Calculated properties

Within DFT (PBEsol), Ba$_4$LaNd$_3$N$_4$ (space group I4mm) (remark: doubtful: the cell and its end members may not have kept one structure) is found to have a mixing enthalpy with respect to P4/nmm BaLaN and P4/nmm BaNdN of 1.366 meV per atom.